First-principles data

crystal & space group & method & result \\
\hline
Rb$_2$MgU$_2$Te$_6$ & C2/m & r2SCAN+rVV10 & distance between the nearest magnesium and tellurium atoms 3.02 angstrom; distance between the nearest uranium and tellurium atoms 3.05 angstrom; distance between the nearest rubidium and tellurium atoms 3.63 angstrom \\
Cu$_3$WSe$_4$ & P$\bar{4}$3m & r²SCAN & distance between the nearest tungsten and selenium atoms 2.42 angstrom; distance between the nearest copper and selenium atoms 2.43 angstrom \\
C$_5$H$_{12}$GaN & P2$_1$/c & r2SCAN+rVV10 & distance between the nearest hydrogen and carbon atoms 1.09 angstrom; distance between the nearest nitrogen and carbon atoms 1.48 angstrom; distance between the nearest hydrogen and gallium atoms 1.55 angstrom \\
CaMgCuGe$_2$ & I$\bar{4}$m2 & r²SCAN & shortest Ge–Ge bond length 2.45 angstrom; distance between the nearest copper and germanium atoms 2.59 angstrom; distance between the nearest magnesium and germanium atoms 2.59 angstrom; distance between the nearest calcium and germanium atoms 3.20 angstrom \\
Br2Ce2NS & Pmc21, No. 26 & r2SCAN+rVV10 & distance between the nearest cerium and nitrogen atoms 2.25 angstrom; distance between the nearest cerium and sulfur atoms 2.76 angstrom; distance between the nearest cerium and bromine atoms 2.89 angstrom \\
La$_3$Ru$_2$Cu$_2$Ge$_4$ & Immm & r²SCAN & distance between the nearest copper and germanium atoms 2.41 angstrom; distance between the nearest ruthenium and germanium atoms 2.47 angstrom; distance between the nearest lanthanum and ruthenium atoms 3.17 angstrom; distance between the nearest lanthanum and copper atoms 3.22 angstrom \\
BiCdI & P2$_1$/m & r2SCAN+rVV10 & distance between the nearest bismuth and cadmium atoms 2.81 angstrom; distance between the nearest cadmium and iodine atoms 2.99 angstrom \\
Fe2ZrAl & Fm-3m & r²SCAN & distance between the nearest iron and aluminum atoms 2.68 angstrom; distance between the nearest iron and zirconium atoms 2.68 angstrom \\
Pt$_3$Sn$_4$ & C2/m & r²SCAN & distance between the nearest platinum and tin atoms 2.64 angstrom \\
Mn$_3$SeI$_7$ & P3m1 & r2SCAN+U+rVV10 & distance between the nearest manganese and selenium atoms 2.57 angstrom; distance between the nearest manganese and iodine atoms 2.83 angstrom \\
Tl$_3$Sc$_2$CrS$_6$ & C2/m & r²SCAN & distance between the nearest chromium and sulfur atoms 2.47 angstrom; distance between the nearest scandium and sulfur atoms 2.59 angstrom; distance between the nearest thallium and sulfur atoms 3.17 angstrom \\
Li4TbY3S8 & R-3m & r²SCAN & distance between the nearest lithium and sulfur atoms 2.73 angstrom; distance between the nearest yttrium and sulfur atoms 2.73 angstrom; distance between the nearest terbium and sulfur atoms 2.74 angstrom \\
VAl$_{28}$ & I$\bar{4}$3m & r²SCAN & shortest Al–Al bond length 2.58 angstrom; distance between the nearest vanadium and aluminum atoms 2.87 angstrom \\
TlYSn2Cl8 & P-1 & r2SCAN+rVV10 & distance between the nearest tin and chlorine atoms 2.53 angstrom; distance between the nearest yttrium and chlorine atoms 2.62 angstrom; distance between the nearest thallium and chlorine atoms 3.13 angstrom \\
Zr$_3$Co$_2$Pd & P4/mmm & r²SCAN & distance between the nearest zirconium and cobalt atoms 2.78 angstrom; distance between the nearest zirconium and palladium atoms 2.89 angstrom \\
Na$_2$NiMnO$_4$ & P2/m & r2SCAN+U & distance between the nearest manganese and oxygen atoms 1.91 angstrom; distance between the nearest nickel and oxygen atoms 2.05 angstrom; distance between the nearest sodium and oxygen atoms 2.27 angstrom \\
CrPd2Au6 & C2/m & r²SCAN & distance between the nearest chromium and gold atoms 2.80 angstrom; distance between the nearest palladium and gold atoms 2.81 angstrom; shortest Au–Au bond length 2.83 angstrom \\
Ba3AlN3 & P63/m & r²SCAN & distance between the nearest aluminum and nitrogen atoms 1.84 angstrom; distance between the nearest barium and nitrogen atoms 2.67 angstrom \\
ScNi$_4$P$_3$ & P4/mmm & r²SCAN & shortest P–P bond length 2.20 angstrom; distance between the nearest nickel and phosphorus atoms 2.21 angstrom; distance between the nearest scandium and phosphorus atoms 2.85 angstrom \\
TlAgYCl$_5$ & C2/c & r2SCAN+rVV10 & distance between the nearest silver and chlorine atoms 2.55 angstrom; distance between the nearest yttrium and chlorine atoms 2.61 angstrom; distance between the nearest thallium and chlorine atoms 3.10 angstrom \\
AgHg$_2$GaF$_8$ & C2/m & r²SCAN & distance between the nearest gallium and fluorine atoms 1.88 angstrom; distance between the nearest mercury and fluorine atoms 2.20 angstrom; distance between the nearest silver and fluorine atoms 2.23 angstrom \\
TiSiSb & P4/nmm & r²SCAN & shortest Si–Si bond length 2.56 angstrom; distance between the nearest titanium and silicon atoms 2.68 angstrom; distance between the nearest titanium and antimony atoms 2.82 angstrom \\
Ni3AuBi8 & R-3 & r²SCAN & distance between the nearest nickel and bismuth atoms 2.64 angstrom; distance between the nearest gold and bismuth atoms 2.91 angstrom \\
TiPd4Zn2In & P4/mmm & r²SCAN & distance between the nearest palladium and zinc atoms 2.69 angstrom; distance between the nearest titanium and palladium atoms 2.69 angstrom; distance between the nearest palladium and indium atoms 2.72 angstrom \\